Relaxed structures from a DFT study of Te on Sb's site at the Sb core of the 90° Shockley partial in AlSb (F-43m)

They can include metastable forms and reference structures, such as a clean host or a free molecule. Learned potentials proposed many of the starting structures, and made any amorphous part.

The defect in the dipole's cell (Al288Sb287Te, charge +1), relaxed in r2SCAN:
576
Lattice="21.3824 -21.4636 0.0156 23.9224 21.4636 -0.0279 0 0 17.4789" pbc="T T T"
Sb 22.253 -18.336 0.011
Al 24.747 -17.424 0.017
Sb 17.07 -14.748 0.011
Sb 24.635 -14.75 0.012
Al 19.596 -13.852 0.014
Al 27.12 -13.806 0.007
Sb 11.952 -11.199 0.019
Sb 19.56 -11.172 0.012
Sb 27.093 -11.145 0.007
Al 22.086 -10.281 0.011
Sb 22.119 -7.603 0.013
Sb 29.625 -7.603 0.007
Al 9.377 -6.686 0.015
Al 17.087 -6.705 0.006
Al 24.641 -6.704 0.011
Al 32.135 -6.731 0.015
Sb 32.195 -4.053 0.027
Sb 9.285 -3.998 0.019
Sb 17.212 -4.024 0.005
Sb 24.753 -4.027 0.015
Al 4.183 -3.129 0.011
Al 19.779 -3.136 0.009
Al 27.274 -3.122 0.013
Sb 20.136 -0.473 0.007
Al 1.261 0.461 0.018
Al 22.666 0.462 -0.002
Sb 23.017 3.124 0.005
Sb 38.595 3.083 0.012
Sb 15.621 3.265 0.002
Al 33.288 3.889 0.048
Al 25.557 4.037 0.007
Al 41.113 4.037 -0.01
Al 18.125 4.082 0.004
Sb 33.315 6.608 0.018
Sb 18.2 6.734 0.008
Sb 25.684 6.712 0.004
Al 35.859 7.548 -0.008
Al 20.703 7.618 0.002
Al 28.224 7.594 0.009
Sb 13.214 10.27 -0.014
Sb 20.728 10.283 0.002
Sb 28.266 10.277 0.001
Al 15.724 11.128 0.021
Al 23.233 11.186 -0.005
Al 30.802 11.162 0.008
Sb 23.194 13.861 -0.012
Sb 30.776 13.853 -0.006
Al 18.194 14.677 -0.013
Al 25.705 14.754 -0.012
Sb 25.593 17.432 -0.023
Al 20.564 18.308 -0.016
Sb 3.818 -0.456 0.08
Al 8.657 0.463 0.083
Sb 15.7 13.784 0.053
Al 34.728 -3.279 0.164
Al 15.099 0.675 0.291
Sb 35.229 -0.669 0.64
Al 12.715 0.673 1.449
Sb 37.866 -0.661 1.919
Sb 13.314 -3.907 2.034
Al 13.257 -6.619 2.124
Sb 31.281 -0.494 2.118
Sb 11.931 3.178 2.073
Al 7.061 4.094 2.146
Al 9.473 7.646 2.131
Sb 18.497 -18.324 2.192
Al 21.006 -17.417 2.198
Sb 20.874 -14.746 2.195
Sb 28.363 -14.713 2.176
Al 15.748 -13.9 2.195
Al 23.383 -13.849 2.194
Sb 15.745 -11.195 2.19
Sb 23.342 -11.176 2.193
Sb 30.829 -11.168 2.174
Al 10.692 -10.255 2.206
Al 18.285 -10.289 2.199
Al 25.85 -10.271 2.195
Al 33.348 -10.341 2.182
Sb 33.336 -7.696 2.182
Sb 18.326 -7.599 2.206
Sb 25.877 -7.601 2.194
Sb 10.707 -7.538 2.198
Al 20.869 -6.711 2.201
Al 28.391 -6.716 2.189
Sb 5.498 -4.006 2.204
Sb 20.994 -4.029 2.21
Sb 28.481 -4.042 2.189
Al 38.262 -3.298 2.173
Al 30.993 -3.169 2.207
Al 8.022 -3.064 2.241
Al 15.952 -3.087 2.169
Al 23.536 -3.119 2.201
Sb 23.842 -0.448 2.202
Al 5.103 0.468 2.25
Al 19.009 0.457 2.216
Al 26.384 0.478 2.176
Al 42.848 0.479 2.165
Sb 4.608 3.12 2.186
Sb 19.288 3.122 2.192
Sb 26.812 3.133 2.191
Al 37.178 3.881 2.183
Al 21.802 4.031 2.194
Al 29.4 3.99 2.189
Al 14.381 4.159 2.164
Sb 37.127 6.602 2.174
Sb 21.924 6.704 2.189
Sb 29.497 6.68 2.187
Sb 14.447 6.798 2.191
Al 32.059 7.541 2.212
Al 16.966 7.608 2.193
Al 24.44 7.613 2.189
Sb 16.977 10.261 2.2
Sb 24.484 10.291 2.184
Sb 32.089 10.254 2.191
Al 19.476 11.159 2.189
Al 27.006 11.186 2.184
Sb 19.439 13.825 2.184
Sb 26.983 13.869 2.177
Al 21.932 14.737 2.177
Al 29.508 14.772 2.18
Sb 21.82 17.409 2.167
Al 24.307 18.322 2.164
Sb 23.986 20.998 2.175
Al 35.839 -6.858 2.279
Sb 16.497 -0.454 2.268
Sb 34.524 3.018 2.292
Sb 35.799 -4.212 2.381
Sb 7.706 -0.387 2.412
Al 33.762 0.432 2.57
Sb 12.767 -0.412 3.986
Al 38.926 0.446 4.205
Sb 14.504 -7.532 4.344
Al 12.144 -3.024 4.273
Sb 41.52 -0.462 4.266
Al 30.091 0.449 4.288
Sb 15.553 3.13 4.329
Sb 38.567 3.104 4.347
Al 41.107 4.023 4.339
Al 10.736 4.135 4.287
Sb 10.719 6.786 4.306
Al 20.556 18.332 4.337
Sb 22.26 -18.334 4.385
Al 24.753 -17.422 4.384
Sb 17.066 -14.761 4.374
Sb 24.627 -14.755 4.38
Al 19.594 -13.863 4.378
Al 27.123 -13.855 4.376
Sb 11.958 -11.198 4.385
Sb 19.563 -11.183 4.378
Sb 27.075 -11.192 4.377
Al 22.088 -10.288 4.378
Al 29.579 -10.319 4.365
Al 14.484 -10.246 4.366
Sb 29.572 -7.668 4.373
Sb 22.127 -7.61 4.378
Al 32.093 -6.888 4.372
Al 17.066 -6.671 4.388
Al 24.646 -6.703 4.378
Al 9.452 -6.57 4.388
Sb 32.081 -4.255 4.363
Sb 39.49 -4.1 4.386
Sb 17.159 -3.979 4.401
Sb 24.767 -4.028 4.377
Sb 9.478 -3.833 4.392
Al 4.159 -3.142 4.38
Al 19.747 -3.117 4.392
Al 27.289 -3.125 4.373
Sb 3.807 -0.468 4.385
Sb 27.572 -0.453 4.359
Al 1.275 0.466 4.37
Al 15.269 0.453 4.438
Al 22.66 0.463 4.413
Sb 23.026 3.126 4.38
Sb 30.656 3.086 4.396
Sb 8.242 3.255 4.359
Al 18.062 4.015 4.372
Al 25.566 4.041 4.375
Sb 33.317 6.63 4.425
Sb 18.172 6.683 4.375
Sb 25.696 6.72 4.372
Al 20.68 7.586 4.374
Al 28.237 7.608 4.368
Al 35.868 7.551 4.368
Al 13.215 7.656 4.372
Sb 13.206 10.301 4.373
Sb 20.716 10.256 4.369
Sb 28.29 10.299 4.365
Al 15.732 11.107 4.392
Al 23.221 11.169 4.37
Al 30.828 11.208 4.366
Sb 15.719 13.752 4.421
Sb 23.187 13.844 4.363
Sb 30.839 13.917 4.358
Al 18.191 14.696 4.373
Al 25.695 14.741 4.361
Sb 25.577 17.417 4.352
Sb 20.102 -0.451 4.458
Al 33.288 3.922 4.48
Al 34.512 -3.314 4.555
Al 8.807 0.67 4.666
Sb 33.994 -0.692 5.053
Al 11.184 0.668 5.818
Sb 31.371 -0.665 6.341
Sb 37.933 -0.511 6.436
Sb 15.769 -11.16 6.548
Sb 30.831 -11.172 6.55
Al 13.255 -6.617 6.549
Sb 13.309 -3.902 6.541
Al 30.959 -3.295 6.542
Al 38.223 -3.191 6.545
Al 42.772 0.456 6.473
Sb 11.913 3.176 6.454
Al 14.404 4.063 6.521
Sb 14.431 6.725 6.542
Sb 37.192 6.691 6.549
Al 9.479 7.637 6.508
Sb 19.444 13.805 6.546
Sb 26.975 13.851 6.544
Al 21.927 14.747 6.542
Al 29.499 14.746 6.54
Sb 21.812 17.425 6.527
Al 24.302 18.335 6.532
Sb 23.962 21.012 6.512
Sb 18.465 -18.338 6.558
Al 20.982 -17.433 6.566
Sb 20.859 -14.758 6.568
Sb 28.362 -14.71 6.576
Al 15.795 -13.851 6.561
Al 23.371 -13.863 6.568
Sb 23.331 -11.188 6.567
Al 10.695 -10.255 6.57
Al 18.306 -10.275 6.561
Al 25.839 -10.287 6.56
Al 33.341 -10.32 6.578
Sb 33.333 -7.674 6.583
Sb 18.346 -7.593 6.558
Sb 25.861 -7.619 6.564
Sb 10.708 -7.539 6.569
Al 35.845 -6.855 6.611
Al 28.375 -6.753 6.562
Al 20.886 -6.706 6.563
Sb 28.441 -4.089 6.563
Sb 5.476 -4.036 6.557
Sb 21.016 -4.029 6.562
Al 7.994 -3.091 6.56
Al 15.919 -3.055 6.61
Al 23.56 -3.119 6.567
Sb 23.905 -0.453 6.576
Al 4.925 0.472 6.595
Al 18.825 0.457 6.637
Al 26.437 0.48 6.564
Sb 4.604 3.137 6.558
Sb 19.265 3.11 6.564
Sb 26.808 3.141 6.562
Al 21.791 4.019 6.562
Al 29.377 4.023 6.558
Al 37.279 4.003 6.568
Al 7.071 4.099 6.574
Sb 21.918 6.696 6.56
Sb 29.49 6.705 6.56
Al 16.946 7.577 6.559
Al 24.439 7.602 6.558
Al 32.04 7.59 6.58
Sb 16.973 10.231 6.569
Sb 24.481 10.28 6.554
Sb 32.083 10.288 6.559
Al 19.471 11.141 6.553
Al 27.006 11.168 6.552
Sb 35.81 -4.209 6.663
Sb 7.427 -0.457 6.666
Sb 34.738 3.079 6.657
Sb 16.212 -0.38 6.779
Al 35.483 0.485 6.899
Sb 11.152 -0.441 8.344
Al 11.809 -3.054 8.636
Al 39.118 0.412 8.626
Al 10.745 4.119 8.648
Al 27.118 -13.81 8.748
Sb 27.089 -11.149 8.747
Al 14.496 -10.273 8.738
Al 29.6 -10.275 8.735
Sb 14.538 -7.576 8.713
Sb 29.62 -7.611 8.747
Al 17.092 -6.701 8.747
Sb 39.48 -4.118 8.71
Sb 17.219 -4.02 8.746
Sb 27.752 -0.452 8.681
Sb 41.649 -0.47 8.695
Al 30.352 0.449 8.671
Sb 8.3 3.137 8.732
Sb 23.024 3.124 8.748
Sb 30.695 3.108 8.713
Sb 38.583 3.069 8.741
Sb 15.619 3.267 8.743
Al 25.566 4.034 8.75
Al 41.103 4.025 8.729
Al 18.122 4.086 8.746
Sb 18.198 6.737 8.749
Sb 25.689 6.71 8.747
Sb 10.71 6.768 8.691
Al 13.215 7.622 8.728
Al 20.701 7.621 8.743
Al 35.873 7.566 8.736
Sb 13.207 10.271 8.739
Sb 20.726 10.286 8.743
Sb 28.269 10.271 8.744
Al 23.231 11.189 8.736
Sb 23.193 13.864 8.729
Sb 30.777 13.854 8.736
Al 18.187 14.684 8.721
Al 25.704 14.756 8.728
Sb 25.591 17.434 8.718
Al 20.551 18.315 8.714
Sb 22.25 -18.338 8.752
Al 24.745 -17.425 8.758
Sb 17.067 -14.755 8.751
Sb 24.632 -14.752 8.752
Al 19.593 -13.855 8.755
Sb 11.959 -11.186 8.759
Sb 19.562 -11.172 8.753
Al 22.088 -10.279 8.752
Sb 22.127 -7.599 8.754
Al 9.378 -6.687 8.757
Al 24.651 -6.698 8.753
Al 32.133 -6.749 8.766
Sb 32.19 -4.079 8.761
Sb 9.285 -3.999 8.761
Sb 24.782 -4.018 8.754
Al 4.182 -3.129 8.751
Al 19.787 -3.132 8.753
Al 27.313 -3.113 8.751
Sb 3.811 -0.456 8.817
Sb 20.153 -0.469 8.753
Al 1.249 0.458 8.753
Al 8.658 0.463 8.826
Al 22.691 0.46 8.75
Al 33.305 3.953 8.789
Sb 33.324 6.654 8.752
Al 28.23 7.586 8.754
Al 15.727 11.101 8.75
Al 30.802 11.163 8.751
Sb 15.71 13.747 8.769
Al 34.717 -3.29 8.893
Al 15.095 0.678 9.033
Sb 35.217 -0.673 9.29
Al 12.711 0.674 10.192
Sb 37.838 -0.659 10.705
Sb 13.316 -3.907 10.774
Sb 11.931 3.18 10.815
Sb 18.486 -18.33 10.933
Al 20.996 -17.42 10.938
Sb 20.871 -14.747 10.936
Sb 28.361 -14.712 10.918
Al 15.75 -13.899 10.936
Al 23.381 -13.849 10.935
Sb 15.75 -11.193 10.93
Sb 23.345 -11.174 10.934
Sb 30.825 -11.166 10.918
Al 10.695 -10.255 10.95
Al 18.289 -10.286 10.94
Al 25.854 -10.266 10.936
Al 33.337 -10.329 10.937
Sb 33.323 -7.681 10.95
Sb 18.333 -7.595 10.946
Sb 25.887 -7.595 10.936
Sb 10.708 -7.537 10.939
Al 20.877 -6.706 10.941
Al 28.401 -6.705 10.931
Al 13.258 -6.619 10.865
Sb 5.496 -4.006 10.944
Sb 21.011 -4.024 10.948
Sb 28.509 -4.031 10.935
Al 38.245 -3.296 10.912
Al 15.953 -3.086 10.908
Al 23.559 -3.113 10.938
Sb 31.353 -0.489 10.939
Sb 23.922 -0.448 10.929
Al 26.499 0.459 10.89
Al 42.813 0.469 10.893
Sb 4.606 3.12 10.926
Sb 19.287 3.125 10.932
Sb 26.836 3.124 10.924
Al 37.175 3.877 10.92
Al 21.803 4.034 10.932
Al 29.424 3.972 10.937
Al 7.06 4.095 10.888
Al 14.38 4.161 10.905
Sb 37.134 6.601 10.913
Sb 21.923 6.706 10.928
Sb 29.509 6.667 10.932
Sb 14.447 6.8 10.933
Al 9.47 7.648 10.873
Al 16.965 7.611 10.936
Al 24.44 7.614 10.928
Sb 16.974 10.264 10.944
Sb 24.483 10.292 10.923
Sb 32.091 10.256 10.935
Al 19.471 11.166 10.927
Al 27.007 11.186 10.924
Sb 19.431 13.833 10.921
Sb 26.982 13.869 10.917
Al 21.924 14.744 10.914
Al 29.507 14.772 10.922
Sb 21.807 17.416 10.902
Al 24.296 18.326 10.9
Sb 23.962 21 10.902
Al 35.847 -6.909 10.985
Al 31.028 -3.158 10.952
Al 8.02 -3.063 10.982
Sb 16.498 -0.453 11.005
Al 5.099 0.467 10.987
Al 19.008 0.46 10.952
Sb 34.528 3.046 11
Al 32.066 7.545 10.961
Sb 35.818 -4.291 11.061
Sb 7.703 -0.386 11.152
Al 33.838 0.448 11.236
Sb 12.766 -0.413 12.725
Al 12.144 -3.025 13.012
Sb 41.534 -0.456 13.028
Al 38.923 0.416 12.973
Al 10.735 4.137 13.028
Sb 10.719 6.788 13.047
Sb 22.258 -18.332 13.122
Al 24.752 -17.418 13.123
Sb 17.063 -14.77 13.115
Sb 24.633 -14.748 13.12
Al 19.59 -13.866 13.119
Al 27.129 -13.84 13.117
Sb 11.959 -11.205 13.126
Sb 19.564 -11.185 13.118
Sb 27.089 -11.172 13.118
Al 22.089 -10.287 13.119
Al 29.593 -10.284 13.107
Al 14.484 -10.248 13.106
Sb 22.132 -7.609 13.119
Sb 29.604 -7.624 13.118
Sb 14.505 -7.534 13.083
Al 32.112 -6.771 13.134
Al 17.067 -6.671 13.126
Al 24.653 -6.699 13.119
Al 9.451 -6.571 13.128
Sb 32.156 -4.112 13.146
Sb 39.483 -4.09 13.127
Sb 17.162 -3.978 13.137
Sb 24.781 -4.024 13.119
Sb 9.477 -3.833 13.132
Al 4.153 -3.141 13.118
Al 19.751 -3.115 13.124
Al 27.307 -3.122 13.118
Sb 3.799 -0.466 13.118
Sb 27.63 -0.455 13.121
Al 30.164 0.428 13.139
Al 1.265 0.466 13.097
Al 22.68 0.46 13.124
Sb 15.554 3.128 13.067
Sb 23.031 3.124 13.112
Sb 38.549 3.081 13.089
Sb 8.242 3.257 13.099
Al 18.06 4.02 13.112
Al 25.574 4.033 13.104
Al 41.087 4.01 13.081
Sb 18.17 6.688 13.118
Sb 25.7 6.714 13.106
Al 35.871 7.541 13.109
Al 20.678 7.59 13.112
Al 28.24 7.604 13.105
Al 13.215 7.66 13.113
Sb 13.208 10.305 13.116
Sb 20.713 10.26 13.107
Sb 28.291 10.296 13.102
Al 15.733 11.118 13.138
Al 23.218 11.172 13.107
Al 30.829 11.205 13.11
Sb 23.181 13.848 13.099
Sb 30.838 13.915 13.099
Al 18.185 14.707 13.113
Al 25.691 14.743 13.098
Sb 25.57 17.42 13.087
Al 20.551 18.341 13.079
Al 34.649 -3.253 13.218
Sb 35.044 -0.678 13.236
Sb 20.116 -0.45 13.182
Al 15.267 0.452 13.174
Sb 30.672 3.075 13.16
Al 33.307 3.899 13.221
Sb 33.323 6.614 13.168
Sb 15.714 13.761 13.164
Al 8.806 0.67 13.408
Al 11.182 0.669 14.555
Al 42.803 0.459 15.214
Sb 11.914 3.176 15.192
Al 9.481 7.645 15.245
Sb 18.464 -18.338 15.298
Al 20.981 -17.431 15.304
Sb 20.863 -14.755 15.306
Sb 28.365 -14.704 15.314
Al 15.785 -13.863 15.299
Al 23.375 -13.857 15.306
Sb 15.764 -11.17 15.286
Sb 23.339 -11.181 15.306
Sb 30.836 -11.162 15.288
Al 10.694 -10.26 15.309
Al 18.301 -10.28 15.299
Al 25.847 -10.272 15.299
Al 33.343 -10.3 15.313
Sb 18.341 -7.597 15.296
Sb 25.876 -7.602 15.306
Sb 33.342 -7.65 15.318
Sb 10.707 -7.543 15.308
Al 20.882 -6.709 15.3
Al 28.391 -6.72 15.304
Al 13.254 -6.619 15.287
Sb 5.473 -4.035 15.293
Sb 21.009 -4.032 15.296
Sb 28.47 -4.05 15.316
Sb 13.308 -3.904 15.279
Al 30.971 -3.175 15.317
Al 38.245 -3.172 15.303
Al 7.991 -3.089 15.298
Al 15.919 -3.056 15.345
Al 23.552 -3.122 15.299
Sb 23.884 -0.455 15.303
Te 31.45 -0.537 15.3
Sb 38.014 -0.491 15.274
Al 4.92 0.472 15.33
Al 26.407 0.482 15.286
Sb 4.604 3.138 15.295
Sb 19.266 3.109 15.299
Sb 26.802 3.14 15.3
Al 21.792 4.018 15.294
Al 29.371 4.026 15.303
Al 37.257 3.968 15.309
Al 7.071 4.103 15.312
Al 14.406 4.061 15.259
Sb 14.435 6.722 15.279
Sb 21.918 6.695 15.295
Sb 29.488 6.706 15.3
Sb 37.183 6.664 15.293
Al 16.945 7.587 15.303
Al 24.439 7.6 15.291
Al 32.045 7.572 15.323
Sb 16.969 10.244 15.318
Sb 24.48 10.278 15.289
Sb 32.084 10.274 15.301
Al 19.471 11.143 15.292
Al 27.004 11.169 15.287
Sb 19.442 13.807 15.283
Sb 26.973 13.852 15.28
Al 21.925 14.747 15.282
Al 29.497 14.747 15.278
Sb 21.811 17.424 15.266
Al 24.301 18.335 15.272
Sb 23.983 21.013 15.257
Al 35.853 -6.822 15.36
Sb 35.823 -4.178 15.402
Sb 7.422 -0.456 15.403
Al 18.828 0.455 15.362
Sb 34.723 3.009 15.399
Sb 16.215 -0.382 15.512
Al 35.465 0.397 15.581
Sb 11.152 -0.44 17.081
Al 11.809 -3.053 17.373
Al 30.122 0.432 17.404
Al 39.221 0.454 17.399
Al 10.746 4.12 17.385
Sb 10.712 6.77 17.427
Al 14.489 -10.281 17.475
Al 29.604 -10.269 17.473
Sb 14.533 -7.582 17.451
Sb 39.493 -4.13 17.457
Sb 27.588 -0.454 17.47
Sb 41.717 -0.473 17.451
Sb 8.301 3.138 17.469
Sb 30.653 3.076 17.46
Al 13.219 7.62 17.461
